Simulation summary

At the r²SCAN+U level, the cobalt manganese scandium oxide CoMnSc2O6 (space group P31m, no. 157) (remark: the magnetic order is undecided) shows a net magnetic moment of 0.20 μB per atom.
According to DFT-r2SCAN, the lanthanum yttrium gallium oxide LaYGa2O6 (space group I-4, no. 82) has a net magnetic moment of 0.00 μB per atom.